Compound	Space group	System	Method	Remark	Result
monoclinic HfO2	-	(C_O + Sn_Hf) complex, 4-fold Hf-coordinated O site, mean distance 2.20 Å, total magnetic moment 2 μB for q = 0 and 1 μB for q = -1, metastable configuration for q = 0	DD-r2SCAN	one charge is never the lowest (negative U); the host also self-traps holes; such barriers missed their lab check, and real ones can be far lower	classical barrier to hole trapping by the defect in charge state -1, from configuration-coordinate curves 1.25 eV; Marcus-theory energy barrier to hole capture, initial charge -1 1.06 eV
θ-Al2O3	C2/m	N on O's site, on the O site with 3 Al neighbours at a mean 1.83 Å, net spin 0 μB at charge +3 and 1 μB at charge +2	HISS	it has rearranged away from the named sites; the same atoms are lower as another defect; a lower electronic state was found; the carrier changes its orbital on the way; one vibration describes it poorly; such barriers missed their lab check, and real ones can be far lower	classical barrier to hole trapping by the defect in charge state +2, from configuration-coordinate curves 0.61 eV
anatase O2Ti	I4_1/amd, No. 141	Bi_Ti center, N↑ − N↓ equivalent to 1 μB at q = 0 and 0 μB at q = -1	DD-r2SCAN	one charge is never the lowest (negative U); the host also self-traps holes; such barriers missed their lab check, and real ones can be far lower	classical barrier to hole trapping by the defect in charge state -1, from configuration-coordinate curves 0.90 eV; Marcus-theory energy barrier to hole capture, initial charge -1 0.72 eV
diamond cubic Si	Fd-3m, No. 227	pair made of Au at a substitutional site and a vanadium interstitial, N↑ − N↓ equivalent to 2 μB at q = 0 and 3 μB at q = -1	DD-r2SCAN	from an extrapolated curve; such barriers missed their lab check, and real ones can be far lower	ΔEb for electron capture, q = 0 (classical, from potential energy curves along the configuration coordinate) 0.26 eV